With DFT (r2SCAN), we obtain for FeHf8Sb5Ti2 [I422] a N(EF) of 0.66 per eV per atom.

Calculations on C8H10N4O5 [P-1] with r²SCAN+rVV10 yield an electron effective mass along [010] of 2.0 mₑ, an electron effective mass m* along a direction tilted 4° from the reciprocal axis a* of 19 mₑ and an electron effective mass along a direction 9° from the reciprocal axis c* of 37 mₑ.

Calculations on FeNi14As [P4/mmm] with DFT (r2SCAN) yield an average Bader volume of Fe of 10.1 Å^3, an average Bader volume of Ni of 10.6 Å^3 and an average Bader volume of As of 13.7 Å^3.

Calculations on Au6MgZn6 [P6/mmm] with DFT (r2SCAN) yield a ratio of absorption cross-section to particle volume for a small sphere suspended in water at wavelengths of 400 to 700 nm of 12 μm²/μm³ and a ratio of absorption cross-section to particle volume for a small sphere suspended in water at wavelengths of 700 to 1350 nm of 2.9 μm²/μm³.